At the DFT-r2SCAN level, Sn at infinite dilution in Sc2Co3Ge5 (scandium cobalt germanide) (space group Cmc2_1, No. 36) shows a ΔH_sol(Sn on Ge site) of 0.16 eV, an E_sol(Sn_Ge) at the solubility limit of 0.16 eV and a relaxation volume of Sn on the Ge site of 5.7 Å^3.